DFT results

Ag6STeI2 (C2, No. 5), under uniaxial strain of -2.25% in the [001] direction | DFT (PBE) | electron effective mass: 0.09 m_0
SnSSe, 2D sheet | DFT (PBEsol) | calculated energy gap: 0.90 eV
LiSrGaP2 (I-4m2, No. 119) | HSE06@PBE | calculated energy gap: 1.35 eV
LaYLu2O6 (Pm, No. 6), +2% strain along [100], no Poisson relaxation | HSE06@PBE | calculated energy gap: 5.30 eV